Compound, Symmetry, Case, Theory, Remark, Result
HfNbTi2Si4, "Pmmm, #47", "+2% (001) biaxial strain, out-of-plane dimension fixed", PBEsol, -, density of states within about 0.2 eV of the Fermi energy 0.592 states/eV per atom; mean in-plane stress σ∥ (positive = tensile) 5.293 GPa
SrZrNi4Si4, "P4mm, #99", -, LDA, -, density of states within about 0.2 eV of the Fermi energy 0.594 states/eV per atom
BaVS3, "P63/mmc, #194", -, r2SCAN+D3(BJ)-ATM, -, density of states within about 0.2 eV of the Fermi energy 0.572 states/eV per atom; spin polarization ratio near the Fermi energy 78.65 %; largest on-site spin moment 0.983 Bohr magnetons
delta-TiH2, "Fm-3m, #225", -, PBEsol+SOC, -, density of states within about 0.2 eV of the Fermi energy 0.563 states/eV per atom; mean magnitude of the group velocity on the Fermi surface 1.912 10⁵ m/s
B2 LuIr, "Pm-3m, #221", "+1% (001) biaxial strain, out-of-plane dimension fixed", r²SCAN, doubtful, density of states within about 0.2 eV of the Fermi energy 0.192 states/eV per atom; mean magnitude of the group velocity on the Fermi surface 2.352 10⁵ m/s
Co2HfSi2, "I4/mmm, #139", -, LDA, -, density of states within about 0.2 eV of the Fermi energy 0.497 states/eV per atom
Ru5Ni, "P-6m2, #187", -, PBEsol, -, density of states within about 0.2 eV of the Fermi energy 1.006 states/eV per atom
In3AlP3As, Amm2, -, LDA, -, density of states within about 0.2 eV of the Fermi energy 0.470 states/eV per atom
LiCu2, P6/mmm, -, PBE, -, density of states within about 0.2 eV of the Fermi energy 0.298 states/eV per atom
Cu2Sb, "P4/nmm, #129", -, r2SCAN+SOC, -, density of states within about 0.2 eV of the Fermi energy 0.270 states/eV per atom
VPd3, "Pm-3m, #221", -, PBEsol, not the ground state, density of states within about 0.2 eV of the Fermi energy 1.208 states/eV per atom; mean magnitude of the group velocity on the Fermi surface 2.185 10⁵ m/s; spin polarization ratio near the Fermi energy 89.20 %; largest on-site spin moment 1.358 Bohr magnetons
Sn4C3Ge, "P3m1, #156", at 4 GPa, SCAN, -, density of states within about 0.2 eV of the Fermi energy 0.228 states/eV per atom
Cd3CS, "Pmmm, #47", -, LDA, -, density of states within about 0.2 eV of the Fermi energy 0.074 states/eV per atom
Ni2InSb, "Fm-3m, #225", at 4 GPa, r²SCAN, -, density of states within about 0.2 eV of the Fermi energy 0.458 states/eV per atom; mean magnitude of the group velocity on the Fermi surface 4.679 10⁵ m/s
rock-salt TiN, "Fm-3m, #225", uniaxial [001] strain of +1%, PBE, -, "density of states within about 0.2 eV of the Fermi energy 0.400 states/eV per atom; mean magnitude of the group velocity on the Fermi surface 7.334 10⁵ m/s; ΔE vs. the undeformed cell 1.434 meV atom⁻¹; uniaxial stress (+ tensile, − compressive) 4.946 GPa"
Cu3Au3InSn, Pmm2, -, PBEsol, -, density of states within about 0.2 eV of the Fermi energy 0.331 states/eV per atom
Co2PAs, P-6m2, -, PBE, -, density of states within about 0.2 eV of the Fermi energy 0.584 states/eV per atom; mean magnitude of the group velocity on the Fermi surface 4.901 10⁵ m/s
CrSe2, P-3m1, +1% uniaxial strain along [11-20], rVV10, -, "density of states within about 0.2 eV of the Fermi energy 0.602 states/eV per atom; mean magnitude of the group velocity on the Fermi surface 3.684 10⁵ m/s; spin polarization ratio near the Fermi energy 66.19 %; largest on-site spin moment 2.425 Bohr magnetons; ΔE vs. the undeformed cell 0.522 meV atom⁻¹; uniaxial stress (+ tensile, − compressive) 0.799 GPa"
Sc6MgCdC2, "Fm-3m, #225", "+3% (001) biaxial strain, out-of-plane dimension fixed", PBE, -, density of states within about 0.2 eV of the Fermi energy 1.226 states/eV per atom; ΔE vs. the undeformed cell 19.48 meV atom⁻¹; mean in-plane stress σ∥ (positive = tensile) 5.225 GPa
FeCoB2, "Pmc21, #26", -3.6% biaxial strain parallel to (001), WC, -, density of states within about 0.2 eV of the Fermi energy 0.538 states/eV per atom; spin polarization ratio near the Fermi energy -54.98 %; largest on-site spin moment 1.045 Bohr magnetons
NbAlB4, "Pmmm, #47", +1.2% biaxial strain parallel to (100), LDA, -, density of states within about 0.2 eV of the Fermi energy 0.229 states/eV per atom
PbReS2Se2, "P3m1, #156", -, rev-vdW-DF2, -, density of states within about 0.2 eV of the Fermi energy 0.787 states/eV per atom
MnNiAlSn, "F-43m, #216", -, MS2, -, density of states within about 0.2 eV of the Fermi energy 0.518 states/eV per atom; mean magnitude of the group velocity on the Fermi surface 4.151 10⁵ m/s; spin polarization ratio near the Fermi energy -15.69 %; largest on-site spin moment 3.621 Bohr magnetons
Ru4GeSi, P-6m2, -, PBE, -, density of states within about 0.2 eV of the Fermi energy 1.437 states/eV per atom; spin polarization ratio near the Fermi energy -7.28 %; largest on-site spin moment 0.156 Bohr magnetons
MnFeGaAs, "P21, #4", +0.75% biaxial strain parallel to (010), PBEsol, -, density of states within about 0.2 eV of the Fermi energy 0.662 states/eV per atom; spin polarization ratio near the Fermi energy -57.41 %; largest on-site spin moment 1.974 Bohr magnetons; ΔE vs. the undeformed cell 1.162 meV atom⁻¹; mean in-plane stress σ∥ (positive = tensile) 2.065 GPa
Hf2ZrTi2N5, "Cm, #8", -1.2% biaxial strain parallel to (010), rev-vdW-DF2, -, density of states within about 0.2 eV of the Fermi energy 0.391 states/eV per atom
MnP-type PtGe, Pnma, -2.4% biaxial strain in the (001) plane, LDA, -, density of states within about 0.2 eV of the Fermi energy 0.259 states/eV per atom
Mn3Zn2In, "P4/mmm, #123", lattice parameters set to Mn3Zn2Al values, PBE, -, density of states within about 0.2 eV of the Fermi energy 0.659 states/eV per atom; spin polarization ratio near the Fermi energy -42.53 %; largest on-site spin moment 2.816 Bohr magnetons
Ag3Au5, "I4/mmm, #139", -1% biaxial strain parallel to (110), PBE, "doubtful: the k-mesh, or the interpolation on it, may be too coarse", density of states within about 0.2 eV of the Fermi energy 0.287 states/eV per atom
cubic Laves phase ZrV2, -, -3.6% biaxial strain parallel to (001), AM05, -, density of states within about 0.2 eV of the Fermi energy 1.740 states/eV per atom; ΔE vs. the undeformed cell 12.39 meV atom⁻¹; mean in-plane stress σ∥ (positive = tensile) -4.617 GPa
Ni2Cu3Al3, "C2/m, #12", -, PBEsol, -, density of states within about 0.2 eV of the Fermi energy 0.348 states/eV per atom
Ga4NP2Sb, "P-4m2, #115", -, PW91, -, density of states within about 0.2 eV of the Fermi energy 0.087 states/eV per atom